PbSi2C3 (P3m1) was studied in vdW-DF-C09 (remark: doubtful: it includes the strain energy of another functional's geometry), where its formation energy equals 0.57 eV per atom.
Co3NiSn2 (Amm2) was studied in TPSS (remark: doubtful: it includes the strain energy of another functional's geometry), where its formation energy equals 0.06 eV per atom.
Within PBEsol, InGaAlP3 (P3m1) is found to have a formation energy of -0.36 eV per atom.
Within PET-OMat-S (machine-learned potential), MoCr2Ge6 (C222) is found to have a formation energy of 0.06 eV per atom.
Ti2MoAl5 (Pmm2) was studied in PET-OMAD-S (machine-learned potential), where its formation energy equals -0.33 eV per atom.
Within LDA, PdSeS (P21/c) (remark: doubtful: it includes the strain energy of another functional's geometry) is found to have a formation energy of -0.31 eV per atom.
In3GaN3As (Amm2) was studied in PBEsol, where its formation energy equals -0.02 eV per atom.
Within PBE, Mg4CuO5 (I4/m) is found to have a formation energy of -2.21 eV per atom.
Within PET-OMAD-S (machine-learned potential), Li3Cu3NAs (Pmmm) is found to have a formation energy of 0.10 eV per atom.
Within r2SCAN+rVV10, Sn3Ge7 (R3m) (remark: doubtful: it includes the strain energy of another functional's geometry) is found to have a formation energy of 0.10 eV per atom.
Within PBE+D3(BJ), In4Te2SeS (P3m1) is found to have a formation energy of -0.38 eV per atom.
Zn4ReGa (F-43m) was studied in PBEsol, where its formation energy equals 0.29 eV per atom.
Pt3CoAl4 (R3) was studied in LDA (remark: doubtful: it includes the strain energy of another functional's geometry), where its formation energy equals -0.91 eV per atom.
Within PBE, CrAsO4 (I-4) is found to have a formation energy of -1.31 eV per atom. As measured, CrAsO4 (phase not stated) has a formation enthalpy of -1062.1 kJ/mol (298.15 K).
Within AM05, Na2NiO2 (I4/mmm) is found to have a formation energy of -1.04 eV per atom.
δ-ZrH2 was studied in PBEsol, where its formation energy equals -0.66 eV per atom. Experimentally, ZrH2 (ε) has a formation enthalpy of -39.7 kcal/mol (298 K, HF reaction calorimetry).